Computed values

Formula	Functional	Remark	Shortest interatomic distance to O at the top of the lowest hopping barrier [angstrom]	Adatom z coordinate at the saddle point of the easiest hop, with the clean surface's topmost atom at z = 0 [angstrom]	Bader charge at the transition state of the lowest-barrier hop [e]	Magnitude of the adatom's Hirshfeld spin moment at the transition state of the lowest-barrier hop [μB]
isolated Pt adatom on Pt(111) carrying one O atom per four surface atoms	r²SCAN+rVV10	the program warned about an electronic state; the added element's arrangement is assumed	2.16	0.75	0.21	0.00